{"compound": "hydrogenated a-SiC containing 42 atom % H (Si40C44H60 supercell)", "system": "reaction Si-Si + HBr → Si-Br + H-Si of one molecule with one Si-Si bond, at one 2.39 Å bond picked as typical, with the attacked Si bonded to 1 H, 2 C and 1 Si, and the leaving Si to 2 C and 2 Si at angles of 95°, 115° and 130° to the bond, in the product", "method": "r2SCAN+rVV10", "remark": "the glass is a bond-switching model", "atoms-in-molecules (AIM) charge on the Si undergoing attack [e]": 2.65, "partial charge (Bader) on the leaving Si [e]": 2.14, "Bader charge of the bromine from the molecule [e]": -0.66, "Bader charge q(H) of the transferred atom [e]": -0.68}
{"compound": "borophosphosilicate glass (BPSG) with 3 B and 2 P atoms per 14 Si atoms (Si28B6P4O75 cell)", "system": "reaction Si-O + CH3OH → Si-OCH3 + H-O of one molecule with one Si-O bond, at one 1.63 Å bond picked for a low transition state, with the attacked Si bonded to 4 O, and the leaving O to 1 P and 1 Si at an angle of 151° to the bond, at the transition state", "method": "r2SCAN+rVV10", "remark": "the glass is a bond-switching model", "atoms-in-molecules (AIM) charge on the Si undergoing attack [e]": 3.26, "partial charge (Bader) on the leaving O [e]": -1.52, "Bader charge of the oxygen from the molecule [e]": -1.34, "Bader charge q(H) of the transferred atom [e]": 0.68}
{"compound": "vitreous La2Si2O7", "system": "reaction Si-O + HCl → Si-Cl + H-O of one molecule with one Si-O bond, at one 1.63 Å bond picked for a low product, with the attacked Si bonded to 4 O, and the leaving O to 1 Si and 3 La at angles of 86°, 89° and 155° to the bond, before the molecule comes", "method": "r2SCAN+rVV10", "remark": "a learned potential made the glass", "atoms-in-molecules (AIM) charge on the Si undergoing attack [e]": 3.21, "partial charge (Bader) on the leaving O [e]": -1.57}